compound	space group	system	theory	remark	result
(123)-oriented Lu2Cd(NO3)8 surface	I-4, No. 82	-	DFT-r2SCAN	perhaps lowered by a distortion	surface energy γ 0.13 J/m^2
CdIn2SnBi4	I-42m	(312) surface	r2SCAN+rVV10	-	surface energy γ 0.50 J/m^2
P2Se5 (phosphorus pentaselenide)	P-1, No. 2	no spin	r2SCAN+rVV10	-	mass density 4.00 g/cm^3; cohesive energy (E_coh) 2.93 eV per atom
Co3Ag3Sb4	Pm, No. 6	-	r2SCAN+rVV10	-	atomic volume 18.5 Å³/atom
CuZnCoFeS4	P2221, No. 17	-	r2SCAN+rVV10	-	ΔEf -0.61 eV per atom
Ni3Ga2Sb4	P-3m1	-	r2SCAN+rVV10	-	atomic volume 19.7 Å³/atom
FeB2 (iron diboride)	P21/m, No. 11	-	DFT-r2SCAN	-	mass density 5.70 g/cm^3; decomposition energy ΔEd (compound minus competing phases) 85 meV atom⁻¹; cohesive energy (E_coh) 5.77 eV per atom; Fermi-level density of states 0.29 per eV per atom
2H-niobium diselenide	P63/mmc, No. 194	-	r2SCAN+rVV10	the magnetic order is undecided	maximum atomic magnetic moment μ_max 0.54 μB; μ_0M_s 0.15 T; magnitude of the spin polarisation of the Fermi-level density of states 55 %; E(lowest non-FM order) − E(FM) 2 meV per magnetic atom